DFT results

Ca2Co7P4 (Pmn2_1) / r2SCAN / NN Co–P separation 2.11 Å / NN Ca–P separation 2.80 Å
Ba2LaIrO6 (C2/m) / r2SCAN / NN Ir–O separation 1.96 Å / NN La–O separation 2.34 Å / NN Ba–O separation 2.80 Å
K2CeBr2Cl4 (C2/m) / r2SCAN+rVV10 / NN Ce–Cl separation 2.62 Å / NN Ce–Br separation 2.77 Å / NN K–Cl separation 3.21 Å
Li2P2Se6 (C2/m) / r2SCAN / NN P–Se separation 2.14 Å / NN Li–Se separation 2.70 Å
Cu7Ag (Fmmm) / r2SCAN / first-neighbor distance r(Cu–Cu) 2.48 Å / NN Cu–Ag separation 2.59 Å
IrCuZn2 (Pmmn) / r2SCAN / NN Ir–Zn separation 2.60 Å / NN Cu–Zn separation 2.61 Å
KRaAs (Pnma) / r2SCAN+rVV10 / NN Ra–As separation 3.36 Å / NN K–As separation 3.46 Å
Cs2GeW3O12 (C2) / r2SCAN / NN W–O separation 1.81 Å / NN Ge–O separation 1.88 Å / NN Cs–O separation 3.09 Å
Na3Sc3NpSe8 (R-3m) / r2SCAN+rVV10 / NN Sc–Se separation 2.72 Å / NN Np–Se separation 2.81 Å / NN Na–Se separation 2.97 Å
V5MnRu4 (P4/mmm) / r2SCAN / NN V–Mn separation 2.56 Å / NN V–Ru separation 2.58 Å
Li4SrBi2 (R-3m) / r2SCAN / NN Li–Bi separation 2.79 Å / NN Li–Sr separation 3.52 Å
Rb3Y3SnS8 (R-3m) / r2SCAN+rVV10 / NN Sn–S separation 2.61 Å / NN Y–S separation 2.73 Å / NN Rb–S separation 3.30 Å
La2MnPd9 (P4/mmm) / r2SCAN / NN Mn–Pd separation 2.74 Å / first-neighbor distance r(Pd–Pd) 2.74 Å / NN La–Pd separation 2.94 Å
Sc6Co5Ga (Immm) / r2SCAN / NN Sc–Co separation 2.70 Å / NN Sc–Ga separation 2.83 Å
TmRuSi (Pnma) / r2SCAN / NN Ru–Si separation 2.44 Å / NN Tm–Ru separation 2.89 Å
BaMnO2Cl (Cmcm) / r2SCAN+U / NN Mn–O separation 1.89 Å / NN Ba–O separation 2.70 Å / NN Mn–Cl separation 3.01 Å
Mg2Sn2Bi (P2_1/m) / r2SCAN+rVV10 / NN Mg–Sn separation 3.02 Å / NN Mg–Bi separation 3.10 Å
ZrV2Se4 (Cm) / r2SCAN / NN V–Se separation 2.58 Å / NN Zr–Se separation 2.60 Å
RbAg2TiF8 (P-1) / r2SCAN / NN Ti–F separation 1.87 Å / NN Ag–F separation 2.15 Å / NN Rb–F separation 2.82 Å
K4CrO4(NO3)2 (P2_1/c) / r2SCAN / NN N–O separation 1.25 Å / NN Cr–O separation 1.64 Å / NN K–O separation 2.65 Å
Ba2Au5Sn3 (Ibam) / r2SCAN / NN Au–Sn separation 2.71 Å / NN Ba–Au separation 3.46 Å
Ca2Pt4ZnSn3 (P-4m2) / r2SCAN / NN Pt–Sn separation 2.60 Å / NN Pt–Zn separation 2.64 Å / NN Ca–Pt separation 3.32 Å
Pd12CuGa3 (P4/mmm) / r2SCAN / NN Pd–Cu separation 2.71 Å / NN Pd–Ga separation 2.71 Å / first-neighbor distance r(Pd–Pd) 2.71 Å
Mg14NbSb (Amm2) / r2SCAN / first-neighbor distance r(Mg–Mg) 3.06 Å / NN Mg–Nb separation 3.10 Å / NN Nb–Sb separation 3.12 Å
TlCaSBr (R3m) / r2SCAN+rVV10 / NN Ca–S separation 2.78 Å / NN Ca–Br separation 2.95 Å / NN Tl–S separation 3.02 Å
TaFe2Pd (P4/mmm) / r2SCAN / NN Fe–Pd separation 2.67 Å / NN Ta–Fe separation 2.67 Å
Sr4AuGa3 (Pmm2) / r2SCAN / NN Au–Ga separation 2.59 Å / first-neighbor distance r(Ga–Ga) 2.61 Å / NN Sr–Ga separation 3.31 Å / NN Sr–Au separation 3.33 Å
Cu2NiF6 (C2/m) / r2SCAN+U / NN Cu–F separation 1.90 Å / NN Ni–F separation 1.99 Å
Ca4Ga3Al (Pmm2) / r2SCAN / NN Ga–Al separation 2.65 Å / first-neighbor distance r(Ga–Ga) 2.68 Å / NN Ca–Ga separation 3.14 Å / NN Ca–Al separation 3.18 Å
Zr3Co2Ru (Cmmm) / r2SCAN / NN Zr–Co separation 2.78 Å / NN Zr–Ru separation 2.79 Å
Dy2ErIn3Te6 (C2/m) / r2SCAN+rVV10 / NN Er–Te separation 3.06 Å / NN Dy–Te separation 3.08 Å / NN In–Te separation 3.37 Å
Sr2RhIrAl4 (Amm2) / r2SCAN / NN Ir–Al separation 2.53 Å / NN Rh–Al separation 2.53 Å / NN Sr–Rh separation 3.05 Å / NN Sr–Ir separation 3.07 Å